orthorhombic intermetallic IrGa₂ (No. 71), lattice fixed to that of IrAl₂ / GGA-PBEsol / calculated band gap 0.00 eV
AuCd-type MoPt / HSE12s / calculated band gap 0.00 eV
Ti3Mo2Pt (P4/mmm), at 4 GPa / rev-vdW-DF2 / calculated band gap 0.00 eV
monoclinic Sn₄GeSe₆ (No. 12) / HSE06 hybrid DFT / calculated band gap 0.00 eV
orthorhombic AlBP₂ (No. 31) / r2SCAN meta-GGA / calculated band gap 0.86 eV
rhombohedral ordered CdS₀.₈Se₀.₂ (No. 160) / HSE06 hybrid DFT / calculated band gap 1.68 eV
monoclinic AuPS₂ (No. 8), uniaxial strain ε = +1.6% along [001] / DD-RSH-CAM+SOC / calculated band gap 0.93 eV
trigonal tantalum titanium carbide TaTi₅C₆ (No. 164) / HSEsol / calculated band gap 0.00 eV